Computed values

amorphous InGaZnO4 quenched at 3 K/ps, Ga atom (bonded to 5 O and 1 H; to 4 O without the defect; 2.14 Å from the defect) at interstitial H (charge -1; as H on metal; nearest metals In at 1.8 Å, Ga at 2.1 Å, Ga at 2.6 Å, Ga at 2.8 Å and Ga at 2.8 Å) / r2SCAN (remark: such values missed their lab check; a learned potential made the glass; usually not the lowest form at this charge; includes a lasting rearrangement of the glass) / quadrupole coupling C_Q of ⁷¹Ga: 14.1 MHz / field-gradient asymmetry η: 0.33